Simulation summary

According to r²SCAN, tetragonal CaTh(AsO₄)₂ (I4̄m2) has a ΔHf of -2.55 eV atom⁻¹.

According to r²SCAN, hexagonal SrZnGe (strontium zinc germanide) (P6₃/mmc) has a ΔHf of -0.63 eV atom⁻¹.

According to r²SCAN+rVV10, trigonal PrRhI (praseodymium rhodium iodide) (P3̄m1) has a ΔHf of -1.14 eV atom⁻¹.

According to r²SCAN, tetragonal ordered Mg₀.₈Cd₀.₂Ag (P4/mmm) has a ΔHf of -0.19 eV atom⁻¹.

At the r²SCAN level, monoclinic Li₂₄TiNb₇O₃₂ (lithium titanium niobium oxide) (Cm) shows a ΔHf of -2.60 eV atom⁻¹.

At the r²SCAN+rVV10 level, monoclinic MnHg₈As₇P₈ (Cm) shows a ΔHf of 0.08 eV atom⁻¹.

According to HSE, Zn2Ga2O5 (R3m) has a ΔHf of -1.72 eV atom⁻¹.

At the r²SCAN level, Mg16TaNb31O96 (P1) shows a ΔHf of -3.00 eV atom⁻¹.